[rev-vdW-DF2] adsorbate-free RuAl(110), ordered monolayer of the phosphonic acid C6H6F9O3P (R-PO(OH)2 → RPO3H* + ½ H2, R = 1H,1H,2H,2H-perfluorohexyl), 3.19 × 10¹⁴ molecules/cm², 2 per cell (remark: this kind of calculation missed its lab check; r2SCAN+rVV10's magnetism here may be an artefact; such tilts were far too large): mean tilt of the tails from the surface normal = 45 degrees
[rev-vdW-DF2] bare Nb(110), ordered monolayer of the amine C12H27N (R-NH2 → RNH2*, R = dodecyl), 5.21 molecules per nm², 2 per cell (remark: this kind of calculation missed its lab check; such tilts were far too large): mean tilt of the tails from the surface normal = 24 degrees
[rev-vdW-DF2] adsorbate-free TiN(100), ordered monolayer of the carboxylic acid C12H25NO2 (R-COOH → RCOO* + ½ H2, R = 11-aminoundecyl), 3.2 × 10¹⁴ molecules/cm², 2 per cell (remark: this kind of calculation missed its lab check; such tilts were far too large): mean tilt of the tails from the surface normal = 55.5 degrees
[rev-vdW-DF2] (110) face of bare tungsten, ordered monolayer of the carboxylic acid C7HF5O2 (R-COOH → RCOO* + ½ H2, R = pentafluorophenyl), 3.54 × 10¹⁴ molecules/cm², 2 per cell (remark: this kind of calculation missed its lab check; such tilts were far too large; a carboxylate has bent over, and binds through its carbon too): mean tilt of the tails from the surface normal = 17 degrees
[rev-vdW-DF2] TiO2(101) (anatase, clean surface), ordered monolayer of the carboxylic acid C13H23F3O2 (R-COOH → RCOO* + H*, R = 12,12,12-trifluorododecyl, H* on a surface anion), 3.45 × 10¹⁴ molecules/cm², 2 per cell (remark: this kind of calculation missed its lab check; such tilts were far too large): mean tilt of the tails from the surface normal = 49 degrees
[rev-vdW-DF2] adsorbate-free θ-phase TaN(0001) with Ta as the top layer, ordered monolayer of the thiol C8H18S (R-SH → RS* + ½ H2, R = octyl), 3.84 × 10¹⁴ molecules/cm², 2 per cell (remark: this kind of calculation missed its lab check; such tilts were far too large): mean tilt of the tails from the surface normal = 46 degrees
[rev-vdW-DF2] (111) face of bare iridium, ordered monolayer of the phosphonic acid C11H26NO3P (R-PO(OH)2 → RPO3H* + ½ H2, R = 11-aminoundecyl), 4.49 × 10¹⁴ molecules/cm², 2 per cell (remark: this kind of calculation missed its lab check; such tilts were far too large): mean tilt of the tails from the surface normal = 36.5 degrees
[rev-vdW-DF2] (0001) face of bare cobalt, ordered monolayer of the alcohol C18H38O (R-OH → RO* + ½ H2, R = octadecyl), 5.44 × 10¹⁴ molecules/cm², 2 per cell (remark: this kind of calculation missed its lab check; such tilts were far too large): mean tilt of the tails from the surface normal = 21 degrees